Calculated properties

| Formula | Space group | Method | Nearest neighbours (La–C) [Å] | Nearest neighbours (La–O) [Å] |
|---|---|---|---|---|
| orthorhombic La₄CO₃ | Cmmm, #65 | r²SCAN | 2.60 | 2.62 |